Simulation summary

wurtzite GaN [P6_3mc, no. 186] | HSE06 hybrid DFT | calculated lowest direct bandgap 3.227 eV; vs observed: band gap 3.4 eV (wurtzite, at Γ)
NaO [P-62m, no. 189], -0.8% (11-20) biaxial strain | DFT-LDA | calculated lowest direct bandgap 2.407 eV